First-principles data

We ran DFT (r2SCAN) on the (100) surface of padmaite (BiPdSe) (slab: large) and found that its E_ads(H) from r2SCAN is 0.03 eV, its CO adsorption energy (r2SCAN) is -0.68 eV and its r2SCAN adsorption energy of H relative to that of CO is 0.71 eV. We ran DFT (r2SCAN) on the (0001) surface of rhombohedral nickel zinc gallium germanide (Ni3ZnGa3Ge) in R-3m, no. 166 (slab: large) and found that its E_ads(H) from r2SCAN is -0.09 eV, its CO adsorption energy (r2SCAN) is -0.96 eV and its r2SCAN adsorption energy of H relative to that of CO is 0.87 eV. When the (001) surface of monoclinic nickel zinc aluminum arsenide (Ni15Zn12Al2As2) in C2/m, no. 12 is calculated with DFT (r2SCAN), the E_ads(H) from r2SCAN is 0.16 eV, the CO adsorption energy (r2SCAN) is -0.82 eV and the r2SCAN adsorption energy of H relative to that of CO is 0.98 eV. When the B2 CoGa (110) surface (slab: large) is calculated with DFT (r2SCAN), the E_ads(H) from r2SCAN is -0.38 eV, the E_ads(S) from r2SCAN is -1.46 eV and the hydrogen adsorption energy minus sulfur adsorption energy with the r2SCAN meta-GGA functional is 1.07 eV.